dissociative attachment process e + RuClBr3 → Cl + RuBr3⁻ in the gas phase / PBE0-D3(BJ)//ωB97X-D3(BJ) (remark: not checked against measurements) / minimum energy thermochemically required for the reaction at 0 K -1.13 eV
gas-phase dissociative electron attachment e⁻ + ZrCl2(NEtMe) → ZrCl(NEtMe) + Cl⁻ / ωB97M-V//ωB97X-D3(BJ) (remark: not checked against measurements; a ground state's spin is unsure) / minimum energy thermochemically required for the reaction at 0 K 1.87 eV
the gas-phase dissociative ionization e⁻ + AsH2(SiH3) → AsH(SiH3) + H⁺ + 2 e⁻ / B2GP-PLYP-D3(BJ)//ωB97X-D3(BJ) (remark: not checked against measurements) / minimum energy thermochemically required for the reaction at 0 K 16.59 eV
gas-phase dissociative ionization e⁻ + AlBr3(OMe2) → AlBr3⁺ + Me2O + 2 e⁻ / B2GP-PLYP-D3(BJ)//ωB97X-D3(BJ) (remark: not checked against measurements) / minimum energy thermochemically required for the reaction at 0 K 11.78 eV
reaction AlH2(g) + e⁻ → AlH⁺(g) + H(g) + 2e⁻ / B2GP-PLYP-D3(BJ)//ωB97X-D3(BJ) (remark: not checked against measurements) / minimum energy thermochemically required for the reaction at 0 K 10.15 eV
dissociative electron ionisation of an isolated Ir(O2CH)3 molecule into Ir(O2CH)2⁺, neutral O2CH and 2 outgoing electrons / B2GP-PLYP-D3(BJ)//ωB97X-D3(BJ) (remark: not checked against measurements) / minimum energy thermochemically required for the reaction at 0 K 12.25 eV
process e⁻ + CF3CH2CH3 → CF3CH2 + CH3⁻ (dissociative attachment, gas phase), parent molecule: 1,1,1-trifluoropropane / r2SCAN-D4//ωB97X-D3(BJ) (remark: not checked against measurements) / minimum energy thermochemically required for the reaction at 0 K 3.73 eV
gas-phase dissociative electron attachment e⁻ + Mo(MeCp)(CO)2(NO) → Mo(CO)2(NO) + MeCp⁻ / PBE0-D3(BJ)//ωB97X-D3(BJ) (remark: not checked against measurements; the double hybrid and the other functionals disagree) / minimum energy thermochemically required for the reaction at 0 K 3.36 eV
the gas-phase dissociative ionization e⁻ + CF2ClBr → CF2Br⁺ + Cl + 2 e⁻ / CCSD(T)//ωB97X-D3(BJ) / minimum energy thermochemically required for the reaction at 0 K 11.78 eV
the gas-phase dissociative ionization e⁻ + Si(NiPr2) → Si⁺ + NiPr2 + 2 e⁻ / ωB97M-V//ωB97X-D3(BJ) (remark: not checked against measurements) / minimum energy thermochemically required for the reaction at 0 K 11.78 eV
gas-phase electron-impact dissociative ionization C2HCl3 + e⁻ → Cl⁺ + CHClCCl + 2e⁻, parent molecule: trichloroethylene / ωB97M-V//ωB97X-D3(BJ) / minimum energy thermochemically required for the reaction at 0 K 16.85 eV
the gas-phase ion-pair formation e⁻ + W(NO) → W⁺ + NO⁻ + e⁻ / B2GP-PLYP-D3(BJ)//ωB97X-D3(BJ) (remark: not checked against measurements; a ground state's spin is unsure) / minimum energy thermochemically required for the reaction at 0 K 10.37 eV
gas-phase electron-impact dissociative ionization MoHF2 + e⁻ → F⁺ + MoHF + 2e⁻ / CCSD(T)//ωB97X-D3(BJ) (remark: not checked against measurements) / minimum energy thermochemically required for the reaction at 0 K 22.69 eV
gas-phase dissociative electron attachment e⁻ + V(NEtMe)4 → V(NEtMe)3 + NEtMe⁻ / PBE0-D3(BJ)//ωB97X-D3(BJ) (remark: not checked against measurements) / minimum energy thermochemically required for the reaction at 0 K 2.29 eV
the gas-phase ion-pair formation e⁻ + Ta(NEt2)3 → Ta(NEt2)2⁺ (rearranged) + NEt2⁻ + e⁻ / B2GP-PLYP-D3(BJ)//ωB97X-D3(BJ) (remark: not checked against measurements; a ground state's spin is unsure) / minimum energy thermochemically required for the reaction at 0 K 8.61 eV
O⁻ production by DEA to gas-phase B(O)H with BH as the neutral fragment / r2SCAN-D4//ωB97X-D3(BJ) (remark: not checked against measurements) / minimum energy thermochemically required for the reaction at 0 K 8.36 eV